First-principles data

- BaZn2AsSb(1 0 0) surface in P4/nmm, film thickness 4.8 Å: optB88-vdW density of states within about 0.2 eV of the Fermi energy 0.344 states/eV per atom
- A15 W3Si: HSE12s density of states within about 0.4 eV of the Fermi energy 0.357 states/eV per atom
- ZrNi5Al4(1 1 0) surface in P4/mmm, film thickness 8.2 Å: PBEsol density of states within about 0.2 eV of the Fermi energy 0.652 states/eV per atom
- Li5NbO5 in C2/c, neutral vacancy on the O sublattice (site 3 of 3), calculated in a cell of 44 atoms: LC-ωPBE (remark: doubtful) calculated largest energy gap near the Fermi level 6.125 eV